Computed values

With GFN1-xTB (tight binding), we obtain for PtWSe4 in P3m1 a volume of 18 Å³ per atom.